Calculated properties

formula  symmetry  theory  resistivity from phonons at 300 K (in the basal plane) [μΩ cm]  resistivity from phonons at 300 K (along c) [μΩ cm]  electron-phonon coupling constant λ  electrons' mean free path at 300 K [nm]
Mg5Ga  R32  DFT (PBEsol)  11.99  9.161  0.425  11.03